MgBe2Se3 [Cmc21] by r²SCAN+rVV10 => density 3.91 g/cm³, energy above competing phases 62 meV/atom, cohesive energy 4.01 eV/atom
LaIr2SnGe [P4/nmm] by r²SCAN => density 11.82 g/cm³, energy above competing phases -20 meV/atom, cohesive energy 5.86 eV/atom, states at Fermi level 0.46 per eV per atom
CsFeHfTe4 [Cm] by r²SCAN => density 5.53 g/cm³, energy above competing phases 80 meV/atom, cohesive energy 3.71 eV/atom
VOF [Pmn21] by r²SCAN+U => density 4.33 g/cm³, energy above competing phases -34 meV/atom; vs experiment: VOF (rutile, P42/mnm): density 4.46 g/cm³ (directly observed density)
YbMgNiH4 [P213] by r²SCAN => density 5.99 g/cm³, energy above competing phases 24 meV/atom, cohesive energy 2.99 eV/atom
Ru2FeGa [P4/mmm] by r²SCAN => density 10.27 g/cm³, energy above competing phases 50 meV/atom, cohesive energy 5.20 eV/atom, states at Fermi level 0.80 per eV per atom
Nb3PS3 [P63/m] by r²SCAN => density 4.90 g/cm³, energy above competing phases 51 meV/atom, cohesive energy 5.73 eV/atom, states at Fermi level 0.51 per eV per atom
PtGa2Br8 [C2/m] by r²SCAN+rVV10 => density 4.72 g/cm³, cohesive energy 2.91 eV/atom
Li2Ca2Te3 [R-3m] by GGA-PBE => density 3.97 g/cm³, energy above competing phases 0 meV/atom, cohesive energy 3.43 eV/atom
V3SbH [Ama2] by r²SCAN => density 7.45 g/cm³, energy above competing phases 29 meV/atom, cohesive energy 4.03 eV/atom, states at Fermi level 0.54 per eV per atom
ZnNi2F6 [P-31m] by r²SCAN+rVV10 => density 5.05 g/cm³, energy above competing phases 25 meV/atom, cohesive energy 4.23 eV/atom
TlThF5 [Cmcm] by r²SCAN => density 7.52 g/cm³, energy above competing phases 63 meV/atom, cohesive energy 5.48 eV/atom
B20-type MnGe by r²SCAN => density 7.40 g/cm³, energy above competing phases 88 meV/atom, cohesive energy 3.62 eV/atom, states at Fermi level 0.41 per eV per atom
ZrBr [C2/m] by GGA-PBE => density 5.56 g/cm³, energy above competing phases 157 meV/atom, cohesive energy 4.65 eV/atom, states at Fermi level 0.56 per eV per atom
Pb2VTcO6 [P4/nbm] by r²SCAN+U => density 8.96 g/cm³, energy above competing phases 51 meV/atom
Pd2CdTl [P4/mmm] by r²SCAN => density 12.34 g/cm³, cohesive energy 3.13 eV/atom, states at Fermi level 0.348 per eV per atom